LAK on r²SCAN geometries predicts that a Zn atom (bonded to 4 O; to 5 O without the defect; 2.24 Å from the defect) at an O vacancy holding one H (charge +1; as H on metal; the missing O was bonded to 2 In and 1 Zn; nearest metals In at 2.0 Å, In at 2.1 Å, Zn at 2.2 Å, Zn at 3.1 Å and Ga at 3.2 Å) in a-InGaZnO$_{4}$ (low density, 5.24 g/cc) (remark: such values missed their lab check; a learned potential made the glass) has a ⁶⁷Zn NMR quadrupolar coupling parameter C_Q of 25.9 MHz.